First-principles data

PBEsol ΔSCF on r2SCAN+rVV10 geometries run on clean (110) surface of tantalum, surface Ta atom (bonded to H and 10 Ta, and to C of the adsorbate; 0.1 Å above the adsorbate-free surface's top heavy atom; one of 4 alike) beside reacted Pt(MeCp)Me3 (split into C8H13Pt (on Ta) and CH3 (on Ta)), coverage 0.81 per nm² (remark: its lab check passed, but had no case like this; other products may be lower) finished: core-level Ta 4f7/2 binding energy (from the Fermi level, calibrated to one measured line) = 21.95 eV, core-level Ta 4f7/2 binding-energy shift (relative to the substrate's own line) = 0.39 eV